{"formula": "phosphorus oxybromide", "sg": "Pnma", "xc": "DD-r2SCANH with spin-orbit coupling", "excess of the least direct gap over the band gap by DD-r2SCANH [eV]": 0.02}
{"formula": "GaScO3", "sg": "Pm-3m", "xc": "DD-r2SCANH with spin-orbit coupling", "excess of the least direct gap over the band gap by DD-r2SCANH [eV]": 0.81}
{"formula": "wurtzite AlN", "sg": "P63mc", "xc": "DD-r2SCANH", "excess of the least direct gap over the band gap by DD-r2SCANH [eV]": 0.00}
{"formula": "aragonite-type lanthanum borate", "xc": "DD-r2SCANH with spin-orbit coupling", "excess of the least direct gap over the band gap by DD-r2SCANH [eV]": 0.04}
{"formula": "Ca3Si4P6", "sg": "P21/m", "xc": "DD-r2SCANH", "excess of the least direct gap over the band gap by DD-r2SCANH [eV]": 0.15}
{"formula": "Al4BaSe7", "sg": "Pc", "xc": "DD-r2SCANH with spin-orbit coupling", "excess of the least direct gap over the band gap by DD-r2SCANH [eV]": 0.03}
{"formula": "SnRb2O2", "sg": "P-1", "xc": "DD-r2SCANH with spin-orbit coupling", "excess of the least direct gap over the band gap by DD-r2SCANH [eV]": 0.00}
{"formula": "Cs2As3", "sg": "Fmmm", "xc": "DD-r2SCANH with spin-orbit coupling", "excess of the least direct gap over the band gap by DD-r2SCANH [eV]": 0.11}
{"formula": "cubic gallium arsenide", "xc": "DD-r2SCANH with spin-orbit coupling", "excess of the least direct gap over the band gap by DD-r2SCANH [eV]": 0.00}
{"formula": "DyGaO3", "sg": "Pnma", "xc": "DD-r2SCANH", "remark": "4f levels left out", "excess of the least direct gap over the band gap by DD-r2SCANH [eV]": 0.00}
{"formula": "Ag3PSe4", "sg": "Pmn21", "xc": "DD-r2SCANH with spin-orbit coupling", "excess of the least direct gap over the band gap by DD-r2SCANH [eV]": 0.13}
{"formula": "Cu2ZnSiTe2Se2", "sg": "C2", "xc": "DD-r2SCANH with spin-orbit coupling", "excess of the least direct gap over the band gap by DD-r2SCANH [eV]": 0.00}
{"formula": "strontium gallium tantalate", "sg": "I4/m", "xc": "DD-r2SCANH with spin-orbit coupling", "excess of the least direct gap over the band gap by DD-r2SCANH [eV]": 0.00}
{"formula": "AlAgCs2F6", "sg": "Fm-3m", "xc": "DD-r2SCANH with spin-orbit coupling", "excess of the least direct gap over the band gap by DD-r2SCANH [eV]": 0.00}
{"formula": "Al2Te2Se", "sg": "Imm2", "xc": "DD-r2SCANH with spin-orbit coupling", "excess of the least direct gap over the band gap by DD-r2SCANH [eV]": 0.08}
{"formula": "PdSe4S2I2", "sg": "P-1", "xc": "DD-r2SCANH with spin-orbit coupling", "excess of the least direct gap over the band gap by DD-r2SCANH [eV]": 0.15}
{"formula": "churchite-(Y) (YPO4·2H2O)", "xc": "DD-r2SCANH with spin-orbit coupling", "excess of the least direct gap over the band gap by DD-r2SCANH [eV]": 0.05}
{"formula": "chalcopyrite silver gallium selenide", "xc": "DD-r2SCANH with spin-orbit coupling", "excess of the least direct gap over the band gap by DD-r2SCANH [eV]": 0.00}
{"formula": "KCu2NbS4", "sg": "Ama2", "xc": "DD-r2SCANH with spin-orbit coupling", "excess of the least direct gap over the band gap by DD-r2SCANH [eV]": 0.02}
{"formula": "PaLi3S4", "sg": "P2/c", "xc": "DD-r2SCANH with spin-orbit coupling", "excess of the least direct gap over the band gap by DD-r2SCANH [eV]": 0.03}
{"formula": "chalcopyrite cadmium silicon arsenide", "sg": "I-42d", "xc": "DD-r2SCANH with spin-orbit coupling", "excess of the least direct gap over the band gap by DD-r2SCANH [eV]": 0.00}
{"formula": "cryolite-type sodium hexafluoroindate", "xc": "DD-r2SCANH with spin-orbit coupling", "excess of the least direct gap over the band gap by DD-r2SCANH [eV]": 0.00}
{"formula": "orthorhombic lanthanum yttrium oxide", "sg": "Pnma", "xc": "DD-r2SCANH with spin-orbit coupling", "excess of the least direct gap over the band gap by DD-r2SCANH [eV]": 0.02}
{"formula": "Ag2MgSiTe4", "sg": "I-42m", "xc": "DD-r2SCANH with spin-orbit coupling", "excess of the least direct gap over the band gap by DD-r2SCANH [eV]": 0.00}